First-principles data

- Cu3La3Pd2 (P-62m): r2SCAN+rVV10 volume 21.5 Å³/atom
- Cu2Ga3Na (Cmcm): r2SCAN meta-GGA density 5.83 g/cm³, energy above competing phases 21 meV/atom, cohesive energy 3.05 eV/atom, states at Fermi level 0.33 per eV per atom
- Hf2Ti2N3 (C2/m), (001) surface: r2SCAN meta-GGA surface energy 2.18 J/m2
- NiO2Rb2 (I4/mmm): r2SCAN+rVV10 largest atomic moment 1.27 μB, magnetisation 0.00 T, lead of parallel spins over the best other order -5 meV per magnetic atom
- Bi4Cs4K (401) (C2/m): r2SCAN+rVV10 surface energy 0.25 J/m2
- Ba5Nb2O11 (C2/c): HSE06 hybrid DFT volume 16.2 Å³/atom
- Ca3TlN (Pm-3m), (110) surface: r2SCAN+rVV10 work function 2.52 eV
- AsSb2Se2 (20-1) (C2/m): r2SCAN+rVV10 ionization potential 4.42 eV